First-principles data

Q: What does HSE06 give for the (11-20) surface of RbZnP (space group P-6m2) (12.2 Å film)?
A: The conduction band minimum below the vacuum level is 1.86 eV.

Task: estimate the HISS result for an Ag2CdSiSSe3(010) slab (space group Cm, #8) (4.1 Å thin film).
Answer: conduction band minimum below the vacuum level 3.12 eV

Q: What does optPBE-vdW give for a CdZn4S2Te3(010) slab (space group Cm, #8) (4.2 Å thin film)?
A: The conduction band minimum below the vacuum level is 3.48 eV.

Q: What does r2SCAN give for the (010) surface of SnGeBi2Se5 (space group Cm) (11.6 Å film)?
A: The conduction band minimum below the vacuum level is 3.68 eV.

Q: What does r²SCAN+rVV10 give for an Y2NiZnO6(11-20) slab (space group R-3, #148) (10.9 Å thin film)?
A: The conduction band minimum below the vacuum level is 5.76 eV.

Q: What does HSE06 give for the (001) surface of UPb2TeO8 (space group P21/c) (7.9 Å film)?
A: The conduction band minimum below the vacuum level is 3.04 eV.

Q: What does TASK give for a BeCd2SeTe2(100) slab (space group Imm2, #44) (8.4 Å thin film)?
A: The conduction band minimum below the vacuum level is 2.86 eV.

Task: estimate the HSE06 result for a Rb2WF4Cl2(010) slab (space group C2/m, #12) (9.2 Å thin film) (remark: doubtful: this k-mesh is coarse for a metal).
Answer: conduction band minimum below the vacuum level 3.21 eV